DFT results

TaFeB [P-62m], (11-21) surface by r²SCAN (remark: on the FeB side of (11−21), next to Fe and Ta) => r²SCAN co-adsorption energy of adjacent H2 fragments -2.06 eV
Sr2Bi2Se5 [Pnma], (100) surface by r²SCAN (remark: on (100), next to Bi and Se) => r²SCAN co-adsorption energy of adjacent H2 fragments 1.15 eV